Relaxed structures from a DFT study of Zr(C2H5)Br3 adsorbed on Al-terminated D023-ZrAl3(110)

They can include metastable forms and reference structures, such as a clean host or a free molecule. Learned potentials proposed many of the starting structures, and made any amorphous part.

A slab (Al66Br3C2H5Zr19), relaxed in rev-vdW-DF2 with the first 48 atoms held:
95
Lattice="12.1265 0 0 -0.2084 12.1247 0 0 0 25" pbc="T T F"
Al 6.063 0 6
Al 0.993 1.01 6
Al 8.05 2.021 6
Al 2.979 3.031 6
Al 10.036 4.042 6
Al 4.966 5.052 6
Al -0.104 6.062 6
Al 6.952 7.073 6
Al 1.882 8.083 6
Al 8.938 9.094 6
Al 3.869 10.104 6
Al 10.925 11.114 6
Al 3.529 0.505 7.417
Zr 10.662 1.439 7.417
Zr 5.437 2.602 7.417
Al 0.444 3.537 7.417
Al 7.502 4.546 7.417
Zr 2.508 5.481 7.417
Zr 9.41 6.644 7.417
Al 4.416 7.579 7.417
Al 11.474 8.588 7.417
Zr 6.481 9.523 7.417
Zr 1.256 10.685 7.417
Al 8.389 11.62 7.417
Al 6.063 0 8.834
Al 0.993 1.01 8.834
Al 8.05 2.021 8.834
Al 2.979 3.031 8.834
Al 10.036 4.042 8.834
Al 4.966 5.052 8.834
Al -0.104 6.062 8.834
Al 6.952 7.073 8.834
Al 1.882 8.083 8.834
Al 8.938 9.094 8.834
Al 3.869 10.104 8.834
Al 10.925 11.114 8.834
Zr 3.451 0.581 10.25
Al 10.584 1.516 10.25
Al 5.515 2.525 10.25
Zr 0.522 3.46 10.25
Zr 7.423 4.623 10.25
Al 2.43 5.558 10.25
Al 9.488 6.567 10.25
Zr 4.495 7.502 10.25
Zr 11.396 8.665 10.25
Al 6.403 9.599 10.25
Al 1.334 10.608 10.25
Zr 8.467 11.543 10.25
Al 6.057 0.008 11.556
Al 8.053 2.023 11.582
Al 10.033 4.036 11.58
Al 12.016 6.066 11.562
Al 1.886 8.086 11.603
Al 3.867 10.101 11.588
Al 1.017 1.025 11.727
Al 2.984 3.04 11.682
Al 4.98 5.077 11.722
Al 6.928 7.058 11.721
Al 8.932 9.09 11.679
Al 10.919 11.103 11.695
Zr 10.661 1.444 13.039
Zr 5.459 2.604 13.037
Zr 2.482 5.507 13.04
Zr 9.409 6.621 13.037
Zr 6.453 9.547 13.034
Zr 1.268 10.668 13.116
Al 3.474 0.586 13.353
Al 0.529 3.438 13.437
Al 7.428 4.62 13.425
Al 4.435 7.559 13.424
Al 11.391 8.637 13.368
Al 8.454 11.558 13.387
Al 6.098 0.033 14.193
Al 8.071 2.027 14.233
Al 10.039 4.023 14.231
Al 11.993 6.024 14.198
Al 3.921 10.155 14.316
Al 1.843 8.038 14.359
Al 8.895 9.07 14.448
Al 3.018 3.076 14.453
Al 4.964 5.092 14.544
Al 6.918 7.077 14.544
Al 10.882 11.147 14.534
Al 0.986 0.99 14.677
Zr 1.368 10.654 16.124
C 1.394 0.953 16.804
H 0.373 2.894 16.757
H 2.403 1.394 16.874
Br 1.526 8.083 16.926
Br 3.897 10.84 16.901
Br 10.975 10.616 17.062
H 11.448 1.546 17.234
C 0.34 1.951 17.326
H 1.421 0.145 17.59
H 0.518 2.198 18.385

A slab (Al66Br3C2H5Zr19), relaxed in rev-vdW-DF2 with the first 48 atoms held:
95
Lattice="12.1265 0 0 -0.2084 12.1247 0 0 0 25" pbc="T T F"
Al 6.063 0 6
Al 0.993 1.01 6
Al 8.05 2.021 6
Al 2.979 3.031 6
Al 10.036 4.042 6
Al 4.966 5.052 6
Al -0.104 6.062 6
Al 6.952 7.073 6
Al 1.882 8.083 6
Al 8.938 9.094 6
Al 3.869 10.104 6
Al 10.925 11.114 6
Al 3.529 0.505 7.417
Zr 10.662 1.439 7.417
Zr 5.437 2.602 7.417
Al 0.444 3.537 7.417
Al 7.502 4.546 7.417
Zr 2.508 5.481 7.417
Zr 9.41 6.644 7.417
Al 4.416 7.579 7.417
Al 11.474 8.588 7.417
Zr 6.481 9.523 7.417
Zr 1.256 10.685 7.417
Al 8.389 11.62 7.417
Al 6.063 0 8.834
Al 0.993 1.01 8.834
Al 8.05 2.021 8.834
Al 2.979 3.031 8.834
Al 10.036 4.042 8.834
Al 4.966 5.052 8.834
Al -0.104 6.062 8.834
Al 6.952 7.073 8.834
Al 1.882 8.083 8.834
Al 8.938 9.094 8.834
Al 3.869 10.104 8.834
Al 10.925 11.114 8.834
Zr 3.451 0.581 10.25
Al 10.584 1.516 10.25
Al 5.515 2.525 10.25
Zr 0.522 3.46 10.25
Zr 7.423 4.623 10.25
Al 2.43 5.558 10.25
Al 9.488 6.567 10.25
Zr 4.495 7.502 10.25
Zr 11.396 8.665 10.25
Al 6.403 9.599 10.25
Al 1.334 10.608 10.25
Zr 8.467 11.543 10.25
Al 6.068 0.004 11.58
Al 8.047 2.018 11.58
Al 10.04 4.037 11.562
Al -0.101 6.064 11.638
Al 1.878 8.084 11.582
Al 3.877 10.101 11.56
Al 0.988 1.005 11.672
Al 2.964 3.025 11.7
Al 4.976 5.071 11.71
Al 6.961 7.075 11.682
Al 8.963 9.105 11.72
Al 10.908 11.089 11.721
Zr 10.644 1.44 13.036
Zr 5.447 2.596 13.04
Zr 9.438 6.615 13.044
Zr 6.483 9.543 13.037
Zr 1.279 10.667 13.03
Zr 2.491 5.508 13.109
Al 0.494 3.472 13.343
Al 3.46 0.58 13.398
Al 7.422 4.617 13.41
Al 4.506 7.523 13.375
Al 11.458 8.595 13.417
Al 8.464 11.55 13.42
Al 6.068 0.016 14.232
Al 8.036 2.018 14.234
Al 9.995 4.011 14.191
Al 3.899 10.145 14.194
Al 1.923 8.16 14.309
Al 0.965 0.978 14.439
Al 3.014 3.023 14.54
Al 11.984 6.006 14.469
Al 6.992 7.101 14.457
Al 8.976 9.097 14.535
Al 10.93 11.076 14.544
Al 4.968 5.014 14.586
Zr 2.252 5.658 16.097
H 10.02 6.727 16.546
H 11.511 4.721 16.693
C 11.963 5.729 16.66
Br 2.175 8.185 16.919
Br 2.166 3.119 16.993
Br 4.811 5.61 17.061
C 10.945 6.777 17.14
H 11.343 7.799 17.052
H 0.596 5.684 17.494
H 10.672 6.606 18.195

A slab (Al66Br3C2H5Zr19), relaxed in rev-vdW-DF2 with the first 48 atoms held:
95
Lattice="12.1265 0 0 -0.2084 12.1247 0 0 0 25" pbc="T T F"
Al 6.063 0 6
Al 0.993 1.01 6
Al 8.05 2.021 6
Al 2.979 3.031 6
Al 10.036 4.042 6
Al 4.966 5.052 6
Al -0.104 6.062 6
Al 6.952 7.073 6
Al 1.882 8.083 6
Al 8.938 9.094 6
Al 3.869 10.104 6
Al 10.925 11.114 6
Al 3.529 0.505 7.417
Zr 10.662 1.439 7.417
Zr 5.437 2.602 7.417
Al 0.444 3.537 7.417
Al 7.502 4.546 7.417
Zr 2.508 5.481 7.417
Zr 9.41 6.644 7.417
Al 4.416 7.579 7.417
Al 11.474 8.588 7.417
Zr 6.481 9.523 7.417
Zr 1.256 10.685 7.417
Al 8.389 11.62 7.417
Al 6.063 0 8.834
Al 0.993 1.01 8.834
Al 8.05 2.021 8.834
Al 2.979 3.031 8.834
Al 10.036 4.042 8.834
Al 4.966 5.052 8.834
Al -0.104 6.062 8.834
Al 6.952 7.073 8.834
Al 1.882 8.083 8.834
Al 8.938 9.094 8.834
Al 3.869 10.104 8.834
Al 10.925 11.114 8.834
Zr 3.451 0.581 10.25
Al 10.584 1.516 10.25
Al 5.515 2.525 10.25
Zr 0.522 3.46 10.25
Zr 7.423 4.623 10.25
Al 2.43 5.558 10.25
Al 9.488 6.567 10.25
Zr 4.495 7.502 10.25
Zr 11.396 8.665 10.25
Al 6.403 9.599 10.25
Al 1.334 10.608 10.25
Zr 8.467 11.543 10.25
Al 8.053 2.036 11.617
Al 10.043 4.046 11.561
Al 12.018 6.065 11.588
Al 1.877 8.082 11.585
Al 3.867 10.095 11.553
Al 5.849 12.12 11.604
Al 1 1.028 11.703
Al 2.969 3.019 11.717
Al 4.978 5.062 11.717
Al 6.937 7.068 11.707
Al 8.946 9.103 11.71
Al 10.922 11.116 11.693
Zr 10.654 1.456 13.044
Zr 5.448 2.587 13.036
Zr 2.49 5.495 13.042
Zr 6.47 9.53 13.042
Zr 1.239 10.692 13.047
Zr 9.394 6.672 13.07
Al 8.409 11.6 13.199
Al 3.469 0.564 13.406
Al 0.509 3.48 13.413
Al 7.444 4.593 13.394
Al 4.476 7.511 13.411
Al 11.372 8.683 13.457
Al 10.054 4.073 14.199
Al 12.016 6.082 14.239
Al 1.864 8.088 14.236
Al 3.838 10.084 14.184
Al 6.022 0.014 14.323
Al 8.031 2.047 14.369
Al 1.02 1.038 14.513
Al 2.983 3.029 14.527
Al 4.97 5.042 14.525
Al 6.921 7.028 14.504
Al 10.983 11.152 14.599
Al 8.89 9.095 14.714
Zr 8.462 11.558 16.026
H 9.66 7.312 16.785
Br 8.441 2.041 16.895
H 7.572 8.721 16.931
C 8.56 9.208 16.885
Br 5.896 11.394 16.856
Br 10.865 11.622 17.206
H 10.661 8.694 17.282
C 9.661 8.245 17.369
H 8.489 10.001 17.673
H 9.504 7.972 18.425

A slab (Al66Br3C2H5Zr19), relaxed in rev-vdW-DF2 with the first 48 atoms held:
95
Lattice="12.1265 0 0 -0.2084 12.1247 0 0 0 25" pbc="T T F"
Al 6.063 0 6
Al 0.993 1.01 6
Al 8.05 2.021 6
Al 2.979 3.031 6
Al 10.036 4.042 6
Al 4.966 5.052 6
Al -0.104 6.062 6
Al 6.952 7.073 6
Al 1.882 8.083 6
Al 8.938 9.094 6
Al 3.869 10.104 6
Al 10.925 11.114 6
Al 3.529 0.505 7.417
Zr 10.662 1.439 7.417
Zr 5.437 2.602 7.417
Al 0.444 3.537 7.417
Al 7.502 4.546 7.417
Zr 2.508 5.481 7.417
Zr 9.41 6.644 7.417
Al 4.416 7.579 7.417
Al 11.474 8.588 7.417
Zr 6.481 9.523 7.417
Zr 1.256 10.685 7.417
Al 8.389 11.62 7.417
Al 6.063 0 8.834
Al 0.993 1.01 8.834
Al 8.05 2.021 8.834
Al 2.979 3.031 8.834
Al 10.036 4.042 8.834
Al 4.966 5.052 8.834
Al -0.104 6.062 8.834
Al 6.952 7.073 8.834
Al 1.882 8.083 8.834
Al 8.938 9.094 8.834
Al 3.869 10.104 8.834
Al 10.925 11.114 8.834
Zr 3.451 0.581 10.25
Al 10.584 1.516 10.25
Al 5.515 2.525 10.25
Zr 0.522 3.46 10.25
Zr 7.423 4.623 10.25
Al 2.43 5.558 10.25
Al 9.488 6.567 10.25
Zr 4.495 7.502 10.25
Zr 11.396 8.665 10.25
Al 6.403 9.599 10.25
Al 1.334 10.608 10.25
Zr 8.467 11.543 10.25
Al 10.031 4.047 11.546
Al 8.047 2.016 11.639
Al -0.101 6.066 11.58
Al 1.878 8.081 11.58
Al 3.86 10.107 11.558
Al 5.858 12.123 11.579
Al 0.985 1.009 11.683
Al 2.971 3.013 11.711
Al 4.981 5.058 11.702
Al 6.957 7.078 11.674
Al 8.954 9.119 11.719
Al 10.9 11.103 11.723
Zr 10.637 1.469 13.042
Zr 2.503 5.488 13.044
Zr 9.429 6.647 13.033
Zr 6.458 9.54 13.028
Zr 1.253 10.667 13.039
Zr 5.458 2.573 13.111
Al 3.441 0.56 13.374
Al 0.529 3.465 13.418
Al 7.457 4.61 13.358
Al 4.487 7.504 13.404
Al 11.396 8.666 13.43
Al 8.404 11.614 13.399
Al 10.081 4.08 14.167
Al -0.09 6.069 14.23
Al 1.877 8.069 14.231
Al 3.837 10.064 14.193
Al 5.815 12.049 14.302
Al 6.98 7.105 14.444
Al 0.953 0.982 14.462
Al 8.109 2.072 14.479
Al 4.944 5.061 14.544
Al 8.93 9.135 14.545
Al 10.877 11.124 14.548
Al 2.983 3.07 14.591
Zr 5.703 2.42 16.098
C 8.148 2.2 16.665
H 10.126 3.125 16.672
H 8.624 1.206 16.762
H 8.793 4.302 16.849
Br 5.537 11.994 16.898
Br 5.851 4.92 17.018
Br 3.15 2.479 17.064
C 9.131 3.29 17.119
H 7.377 2.131 17.481
H 9.273 3.271 18.212

A slab (Al66Br3C2H5Zr19), relaxed in rev-vdW-DF2 with the first 48 atoms held:
95
Lattice="12.1265 0 0 -0.2084 12.1247 0 0 0 25" pbc="T T F"
Al 6.063 0 6
Al 0.993 1.01 6
Al 8.05 2.021 6
Al 2.979 3.031 6
Al 10.036 4.042 6
Al 4.966 5.052 6
Al -0.104 6.062 6
Al 6.952 7.073 6
Al 1.882 8.083 6
Al 8.938 9.094 6
Al 3.869 10.104 6
Al 10.925 11.114 6
Al 3.529 0.505 7.417
Zr 10.662 1.439 7.417
Zr 5.437 2.602 7.417
Al 0.444 3.537 7.417
Al 7.502 4.546 7.417
Zr 2.508 5.481 7.417
Zr 9.41 6.644 7.417
Al 4.416 7.579 7.417
Al 11.474 8.588 7.417
Zr 6.481 9.523 7.417
Zr 1.256 10.685 7.417
Al 8.389 11.62 7.417
Al 6.063 0 8.834
Al 0.993 1.01 8.834
Al 8.05 2.021 8.834
Al 2.979 3.031 8.834
Al 10.036 4.042 8.834
Al 4.966 5.052 8.834
Al -0.104 6.062 8.834
Al 6.952 7.073 8.834
Al 1.882 8.083 8.834
Al 8.938 9.094 8.834
Al 3.869 10.104 8.834
Al 10.925 11.114 8.834
Zr 3.451 0.581 10.25
Al 10.584 1.516 10.25
Al 5.515 2.525 10.25
Zr 0.522 3.46 10.25
Zr 7.423 4.623 10.25
Al 2.43 5.558 10.25
Al 9.488 6.567 10.25
Zr 4.495 7.502 10.25
Zr 11.396 8.665 10.25
Al 6.403 9.599 10.25
Al 1.334 10.608 10.25
Zr 8.467 11.543 10.25
Al 6.074 0.004 11.616
Al 8.053 2.027 11.56
Al 10.039 4.037 11.589
Al -0.105 6.056 11.585
Al 1.872 8.081 11.556
Al 3.863 10.098 11.603
Al 1.003 1.02 11.713
Al 2.982 3.03 11.691
Al 4.984 5.059 11.703
Al 6.94 7.062 11.717
Al 8.949 9.106 11.717
Al 10.925 11.104 11.693
Zr 5.454 2.594 13.042
Zr 2.517 5.462 13.048
Zr 9.425 6.624 13.042
Zr 6.464 9.533 13.037
Zr 1.263 10.676 13.044
Zr 10.689 1.425 13.067
Al 3.498 0.534 13.202
Al 7.445 4.608 13.411
Al 4.477 7.518 13.411
Al 11.411 8.639 13.411
Al 8.437 11.563 13.405
Al 0.542 3.431 13.457
Al 8.08 2.038 14.197
Al 10.057 4.031 14.241
Al -0.097 6.041 14.237
Al 1.866 8.053 14.189
Al 3.878 10.066 14.318
Al 5.878 12.106 14.363
Al 4.995 5.077 14.511
Al 6.951 7.073 14.527
Al 8.93 9.092 14.518
Al 10.889 11.077 14.478
Al 3.014 3.08 14.599
Al 0.971 0.959 14.737
Zr 3.466 0.548 16.029
Br 6.07 0.414 16.895
C 1.067 0.708 16.9
Br 3.138 10.143 16.902
H 11.008 11.898 16.938
H 0.231 10.724 17.007
H 0.612 1.697 17.091
Br 3.467 2.986 17.184
C -0.104 11.72 17.335
H 1.891 0.713 17.654
H 11.918 11.69 18.433
